Relaxed structures from a DFT study of the aqueous oxidation of the Ge-Si bond of GeH2(SiH3)-SiH3 (a cluster model of SiGe) by H2O2; 4 further explicit waters

They can include metastable forms and fragments. Learned potentials proposed many of the starting structures.

The reactants' complex (1 Ge, 18 H, 6 O and 2 Si atoms, singlet), relaxed in B3LYP-D4 in a continuum of water:
27
pbc="F F F"
Si -1.442 -2.518 1.913
Ge -2.048 -1.038 0.137
Si -2.568 1.159 0.923
O 2.365 2.419 -0.628
O 0.998 2.344 -0.173
O 1.389 0.454 1.649
O 1.955 -1.565 -0.093
O -0.242 1.424 -2.499
O 2.172 0.188 -2.222
H -0.352 -1.923 2.73
H -2.611 -2.759 2.799
H -0.974 -3.825 1.381
H -0.9 -0.971 -0.89
H -3.283 -1.611 -0.596
H -2.824 2.082 -0.214
H -1.449 1.704 1.733
H -3.785 1.114 1.776
H 2.43 1.643 -1.245
H 1.053 1.656 0.557
H 0.627 0.213 2.197
H 1.576 -0.342 1.087
H 2.82 -1.969 0.069
H 2.074 -1.022 -0.909
H 0.022 1.788 -1.623
H -0.985 0.832 -2.311
H 1.28 0.488 -2.527
H 2.699 0.036 -3.022

The products' complex (1 Ge, 18 H, 6 O and 2 Si atoms, singlet), relaxed in B3LYP-D4 in a continuum of water:
27
pbc="F F F"
Si -2.653 -1.224 -1.724
Ge -0.306 -0.823 -1.977
Si 1.031 -2.785 0.137
O 0.477 -1.308 -0.366
O 1.425 1.018 2.948
O 2.285 0.82 0.36
O -0.893 0.109 1.699
O -1.511 2.318 0.215
O 0.994 3.073 -0.577
H -2.868 -2.668 -1.456
H -3.179 -0.423 -0.594
H -3.347 -0.841 -2.98
H 0.109 0.645 -2.134
H 0.383 -1.717 -3.027
H 1.573 -2.607 1.504
H -0.074 -3.776 0.157
H 2.098 -3.275 -0.772
H 0.983 3.104 -1.546
H 1.877 0.36 3.496
H 1.849 0.948 2.054
H 1.701 0.089 0.074
H -0.451 -0.417 1.002
H -0.146 0.411 2.266
H -1.334 1.529 0.791
H -1.953 2.96 0.791
H 1.866 1.63 -0.023
H 0.064 2.85 -0.319

An intermediate (1 Ge, 18 H, 6 O and 2 Si atoms, singlet), relaxed in B3LYP-D4 in a continuum of water:
27
pbc="F F F"
Si 3.355 0.95 1.818
Ge 1.085 1.688 1.98
Si 0.287 2.435 -0.151
O -1.713 0.218 0.478
O -0.57 0.494 -0.375
O -1.204 -0.338 -2.804
O -0.938 -2.664 -1.783
O 0.902 -1.689 -0.316
O -2.759 -2.283 -0.012
H 4.215 2.045 1.292
H 3.909 0.53 3.134
H 3.465 -0.203 0.886
H 1.037 2.811 3.048
H 0.265 0.509 2.575
H 0.975 3.805 -0.112
H -1.122 2.907 -0.254
H 0.975 1.899 -1.362
H -1.317 0.168 1.369
H 0.403 -0.814 -0.244
H -1.027 0.084 -1.906
H -2.113 -0.096 -3.038
H -1.083 -1.802 -2.332
H -1.722 -2.646 -1.123
H 0.944 -2.047 0.583
H -0.128 -2.41 -1.188
H -2.457 -1.36 0.185
H -3.664 -2.196 -0.349
